DFT results

| Formula | System | Functional | Remark | Result |
|---|---|---|---|---|
| low-density amorphous InGaZnO₄ (5.24 g/cm³) | 24 Zn atoms, no defects, quench #7 | DFT (r2SCAN) | such values missed their lab check; a learned potential made the glass | overall mean magnitude of the ⁶⁷Zn NMR quadrupolar coupling C_Q 23.2 MHz; mean zinc-67 quadrupolar coupling magnitude C_Q for the 23 atoms with 4 oxygen nearest neighbours 23.8 MHz |
| amorphous 1:1:2 indium-gallium-zinc oxide | 36 Zn atoms, no defects, quench #6 | HSE06 on r2SCAN geometries | such values missed their lab check; a learned potential made the glass | overall mean magnitude of the ⁶⁷Zn NMR quadrupolar coupling C_Q 22.1 MHz; mean zinc-67 quadrupolar coupling magnitude C_Q for the 29 atoms with 4 oxygen nearest neighbours 22.7 MHz; mean zinc-67 quadrupolar coupling magnitude C_Q for the 7 atoms with 5 oxygen nearest neighbours 19.8 MHz |
| amorphous gallium-zinc oxide (1:5 Ga:Zn) | 60 Zn atoms, no defects, quench #1 | DFT (r2SCAN) | such values missed their lab check; a learned potential made the glass | overall mean magnitude of the ⁶⁷Zn NMR quadrupolar coupling C_Q 22.4 MHz; mean zinc-67 quadrupolar coupling magnitude C_Q for the 3 atoms with 3 oxygen nearest neighbours 51.7 MHz; mean zinc-67 quadrupolar coupling magnitude C_Q for the 54 atoms with 4 oxygen nearest neighbours 20.9 MHz; mean zinc-67 quadrupolar coupling magnitude C_Q for the 3 atoms with 5 oxygen nearest neighbours 20.0 MHz |
| amorphous indium-zinc oxide (1:2 In:Zn) | 48 Zn atoms, no defects, quench #1 | HSE06 on r2SCAN geometries | such values missed their lab check; a learned potential made the glass | overall mean magnitude of the ⁶⁷Zn NMR quadrupolar coupling C_Q 20.5 MHz; mean zinc-67 quadrupolar coupling magnitude C_Q for the 39 atoms with 4 oxygen nearest neighbours 20.2 MHz; mean zinc-67 quadrupolar coupling magnitude C_Q for the 8 atoms with 5 oxygen nearest neighbours 17.0 MHz |
| amorphous 2:2:1 indium-gallium-zinc oxide | no defects introduced | DFT (r2SCAN) | such values missed their lab check; a learned potential made the glass | mean size of the quadrupole coupling C_Q of ⁶⁷Zn (highest of 8 quenched samples) 24.6 MHz; scatter (1σ) of the mean size of the quadrupole coupling C_Q of ⁶⁷Zn (over 8 quenched samples) 2.3 MHz; mean size of the quadrupole coupling C_Q of ⁷¹Ga (mean over 8 quenched samples) 16.1 MHz; mean size of the quadrupole coupling C_Q of ⁷¹Ga (lowest of 8 quenched samples) 14.9 MHz; mean size of the quadrupole coupling C_Q of ⁷¹Ga (highest of 8 quenched samples) 17.0 MHz; scatter (1σ) of the mean size of the quadrupole coupling C_Q of ⁷¹Ga (over 8 quenched samples) 0.7 MHz |
| amorphous 3:1:2 indium-gallium-zinc oxide | no defects introduced | LAK on r2SCAN geometries | such values missed their lab check; a learned potential made the glass | mean size of the quadrupole coupling C_Q of ⁶⁷Zn (highest of 7 quenched samples) 24.4 MHz; scatter (1σ) of the mean size of the quadrupole coupling C_Q of ⁶⁷Zn (over 7 quenched samples) 2.0 MHz; mean size of the quadrupole coupling C_Q of ⁷¹Ga (mean over 7 quenched samples) 15.5 MHz; mean size of the quadrupole coupling C_Q of ⁷¹Ga (lowest of 7 quenched samples) 12.5 MHz; mean size of the quadrupole coupling C_Q of ⁷¹Ga (highest of 7 quenched samples) 17.8 MHz; scatter (1σ) of the mean size of the quadrupole coupling C_Q of ⁷¹Ga (over 7 quenched samples) 1.9 MHz |
| amorphous 4:2:3 indium-gallium-zinc oxide | no defects introduced | r2SCAN with semicore states | such values missed their lab check; a learned potential made the glass | mean size of the quadrupole coupling C_Q of ⁶⁷Zn (highest of 6 quenched samples) 24.7 MHz; scatter (1σ) of the mean size of the quadrupole coupling C_Q of ⁶⁷Zn (over 6 quenched samples) 1.9 MHz; mean size of the quadrupole coupling C_Q of ⁷¹Ga (mean over 6 quenched samples) 16.8 MHz; mean size of the quadrupole coupling C_Q of ⁷¹Ga (lowest of 6 quenched samples) 15.1 MHz; mean size of the quadrupole coupling C_Q of ⁷¹Ga (highest of 6 quenched samples) 19.4 MHz; scatter (1σ) of the mean size of the quadrupole coupling C_Q of ⁷¹Ga (over 6 quenched samples) 1.5 MHz |
| amorphous gallium-zinc oxide (1:2 Ga:Zn) | 48 Zn atoms, no defects, quench #1 | r2SCAN with semicore states | such values missed their lab check; a learned potential made the glass | overall mean magnitude of the ⁶⁷Zn NMR quadrupolar coupling C_Q 22.2 MHz; mean zinc-67 quadrupolar coupling magnitude C_Q for the 41 atoms with 4 oxygen nearest neighbours 21.7 MHz; mean zinc-67 quadrupolar coupling magnitude C_Q for the 6 atoms with 5 oxygen nearest neighbours 20.1 MHz |